Computed values

At the DFT-r2SCAN level, InGaPAs (P3m1) (+1.2% biaxial strain in the (0001) plane) shows a calculated band gap E_g of 0.22 eV.
At the DFT-PBE level, Mn2Co2N (Cmmm) ([010], [100] shear strain component = +4.5%) shows a magnetic moment per atom of 1.34 μB per atom.